Calculated properties

revPBE run on rhombohedral Ti₂N₂ClBr in R3m, rhombohedral, 2D form, 1 layer finished: calculated band gap = 0.89 eV
LDA run on L10 NiCu (110) surface, 7.1 Å film (remark: doubtful: it includes the strain energy of another functional's geometry) finished: surface energy = 2.40 J/m2
PBE run on wurtzite SiGe in P63mc finished: volume = 22.1 Å³/atom
PBEsol run on SnSi2 in I41/amd, (100) surface, 4.1 Å film, hydrogen-capped finished: distance between the film's outermost nuclei other than H = 2.212 Å, shortest distance between two atoms other than H = 2.328 Å
PBEsol+D3 run on tetragonal ZnF₂ (110) surface, 6.8 Å film finished: ionization energy = 8.36 eV
PBEsol run on monoclinic Ge₄S₂SeTe (010) surface in Cm, monoclinic, 5.9 Å film finished: surface energy = 0.41 J/m2
BLYP run on trigonal W₂SSe₃ in P3m1, trigonal, Se_S×, 24-atom cell, from the pure elements (remark: doubtful: it includes the strain energy of another functional's geometry) finished: formation energy = 0.60 eV
LDA run on rhombohedral Ta₂Nb₂C₃ in R3m, rhombohedral, Mn_Nb (3-fold site), 1 in 8 (remark: doubtful: it includes the strain energy of another functional's geometry) finished: substitution energy = 1.37 eV